Simulation summary

formula & symmetry & case & method & remark & defect formation energy [eV] \\
\hline
palladium telluride Pd2Te3 & R-3m & neutral Pd on the Te site (3-fold site), 35-atom cell, Pd-rich growth conditions & PET-OMAD-S (machine-learned potential) & - & 0.29 \\
intermetallic CrNi14Ga & P4/mmm & neutral missing Ni atom (site 1 of 5), pure-element reservoirs, 32-atom supercell & mBEEF & doubtful: it includes the strain energy of another functional's geometry & 1.46 \\
B3Cd5ClO9 & Cm & neutral missing B atom (site 1 of 2), pure-element reservoirs, 36-atom supercell & HSE06 & doubtful: it includes the strain energy of another functional's geometry & 10.68 \\
zirconium tantalum tin selenide Zr2TaSnSe8 & - & neutral missing Se atom (site 4 of 8) in a sheet, pure-element reservoirs, 36-atom supercell & PBEsol & - & 2.06 \\
AuBa2IO2 & R-3m & neutral I on the Au site, pure-element reservoirs, 24-atom supercell & vdW-DF3-opt1 & - & -0.91 \\
calcium platinum phosphide CaPt4P2 & P42/mnm & neutral Ca on the Pt site, pure-element reservoirs, 28-atom supercell & LAK & doubtful: it includes the strain energy of another functional's geometry & -0.57 \\
intermetallic Sr3Pd8Au & C2/m & neutral Au self-interstitial, pure-element reservoirs, 36-atom supercell & r2SCAN & doubtful: a label or description may not fit the structure that was computed & 1.40 \\
TaRu6Al5 & Cmmm & neutral Ru vacancy (next to 6 Al, 6 Ru and 2 Ta), 36-atom cell, from the pure elements & PBEsol & - & 2.01 \\
intermetallic CsKZnSn & Amm2 & neutral Cs on the K site, pure-element reservoirs, 32-atom supercell & r2SCAN & - & -0.14 \\
hafnium titanium niobium nitride HfTi4NbN6 & Pm & neutral missing N atom (next to 1 Hf and 5 Ti), pure-element reservoirs, 24-atom supercell & r²SCAN+SOC & doubtful: it includes the strain energy of another functional's geometry & 3.02 \\
Pb4SSe2Te & P2/m & neutral Pb on the Te site, pure-element reservoirs, 32-atom supercell & HSE06 & doubtful: it includes the strain energy of another functional's geometry & 2.81 \\
barium calcium bismuth bromide BaCaBiBr & R-3m & neutral Br on the Bi site, pure-element reservoirs, 32-atom supercell & r2SCAN & - & 0.87 \\